We ran r²SCAN+rVV10 on a Cl atom (bonded to 3 Mo of the surface) of the adsorbed product of the step MoOCl4 → MoOCl3* + Cl* on adsorbate-free Mo(110) (adsorption density 0.89 nm⁻²) (remark: the product may have lower forms) and found that its shortest Cl(adsorbate)–Mo(surface) bond length is 2.51 Å, its longest Cl–Mo bond length to the surface is 2.58 Å and its vertical distance above the highest heavy atom of the adsorbate-free surface is 1.9 Å.